Calculated properties

compound & symmetry & functional & result \\
\hline
orthorhombic CaSrBa & Fmm2 & DFT (r2SCAN) & minimum strontium–calcium bond distance d$_{min}$ 4.11 angstrom; minimum barium–calcium bond distance d$_{min}$ 4.24 angstrom \\
triclinic C$_{7}$H$_{5}$KO$_{5}$S & P$\bar{1}$ & r2SCAN+rVV10 & minimum hydrogen–oxygen bond distance d$_{min}$ 1.00 angstrom; minimum hydrogen–carbon bond distance d$_{min}$ 1.08 angstrom; minimum carbon–oxygen bond distance d$_{min}$ 1.22 angstrom; NN C–C separation 1.38 angstrom; minimum oxygen–sulfur bond distance d$_{min}$ 1.45 angstrom; minimum potassium–oxygen bond distance d$_{min}$ 2.63 angstrom \\
cubic Ni$_{2}$W$_{3}$N & P4$_{1}$32 & DFT (r2SCAN) & minimum tungsten–nitrogen bond distance d$_{min}$ 2.08 angstrom; NN Ni–Ni separation 2.47 angstrom \\
trigonal Ra$_{3}$TeSe$_{2}$ & P$\bar{3}$m1 & r2SCAN+rVV10 & minimum radium–selenium bond distance d$_{min}$ 3.42 angstrom; minimum radium–tellurium bond distance d$_{min}$ 3.56 angstrom \\
orthorhombic CuPd$_{3}$Fe & Cmcm & DFT (r2SCAN) & minimum iron–palladium bond distance d$_{min}$ 2.58 angstrom; minimum palladium–copper bond distance d$_{min}$ 2.59 angstrom \\
monoclinic Bi$_{6}$Au$_{5}$ & C2/m & r2SCAN+rVV10 & NN Au–Au separation 2.78 angstrom; minimum gold–bismuth bond distance d$_{min}$ 2.87 angstrom \\
trigonal KGdSe$_{2}$O$_{8}$ & P$\bar{3}$m1 & DFT (r2SCAN) & minimum selenium–oxygen bond distance d$_{min}$ 1.61 angstrom; minimum gadolinium–oxygen bond distance d$_{min}$ 2.27 angstrom; minimum potassium–oxygen bond distance d$_{min}$ 2.92 angstrom \\
monoclinic Mn$_{2}$Ag$_{3}$Br$_{8}$ & C2/m & r2SCAN+U+rVV10 & minimum manganese–bromine bond distance d$_{min}$ 2.47 angstrom; minimum silver–bromine bond distance d$_{min}$ 2.70 angstrom \\
CaRu2Sn2B & P4/mmm & DFT (r2SCAN) & minimum ruthenium–boron bond distance d$_{min}$ 2.12 angstrom; minimum ruthenium–tin bond distance d$_{min}$ 2.68 angstrom; minimum calcium–boron bond distance d$_{min}$ 3.07 angstrom \\
cubic SnFeMnTi & F$\bar{4}$3m & DFT (r2SCAN) & minimum manganese–tin bond distance d$_{min}$ 2.73 angstrom; minimum titanium–iron bond distance d$_{min}$ 2.73 angstrom; minimum titanium–manganese bond distance d$_{min}$ 2.73 angstrom \\
rhombohedral NpHo$_{6}$O$_{12}$ & R$\bar{3}$ & DFT (r2SCAN) & minimum neptunium–oxygen bond distance d$_{min}$ 2.07 angstrom; minimum holmium–oxygen bond distance d$_{min}$ 2.20 angstrom \\
La5Al5Sn & P-6m2 & DFT (r2SCAN) & NN Al–Al separation 2.73 angstrom; minimum lanthanum–aluminum bond distance d$_{min}$ 3.10 angstrom; minimum lanthanum–tin bond distance d$_{min}$ 3.27 angstrom \\